First-principles data

Within HSE06 hybrid DFT, Pb substituting for Ta (site 3 of 3) in Ta5W3 in P4/mmm (1 in 20) is found to have an energy of substitution of 2.00 eV.
monoclinic Al5Ag3(010) in Cm (film 7.3 angstroms in thickness) was studied in DFT-LDA, where its average DOS within approximately ±0.2 eV of the Fermi level equals 0.393 states/eV per atom.
Within EV93, tetragonal YSeF(100) in P4/nmm (film 11.5 angstroms in thickness) is found to have an IP of 4.99 eV.
triclinic Ti3Hf5C2N4 in P1 was studied in r2SCAN meta-GGA (remark: doubtful), where its ΔH_mix relative to Hf4CN2 (P1) and Ti4CN2 (P1) equals 35.87 meV/atom.
A neutral Se vacancy (V_Se) (site 1 of 5) in trigonal Ti4HfSe5Te5 in P3m1 (pure-element reservoirs, 45-atom supercell) was studied in DFT-LDA (remark: doubtful: it includes the strain energy of another functional's geometry), where its energy of formation equals 2.86 eV.
A vanadium substitutional on Zr in rhombohedral Nb3ZrO6 in R-3 (1 of 4 replaced) was studied in HSE06 hybrid DFT, where its calculated largest gap near EF equals 1.085 eV, its calculated HOMO-LUMO energy gap ΔEHL equals 0.667 eV, its total magnetization of the cell equals 1 μB and its highest spin moment of any atom equals 1.643 μB.
Within DFT-LDA, Ir2AuZn3 in P4/mmm is found to have an average DOS within approximately ±0.2 eV of the Fermi level of 0.303 states/eV per atom.
Within r2SCAN meta-GGA, rhombohedral Zr5C4(10-11) in R-3m (film 5.7 angstroms in thickness) is found to have a surface energy per unit area of 3.16 J m⁻².